First-principles data

F-43m GaN(100) on top of Pmn2₁ Te₂SO₇(010) | r²SCAN+rVV10 | work of separation 0.89 J/m² | shortest distance across 2.07 Å | interface dipole 1.67 eV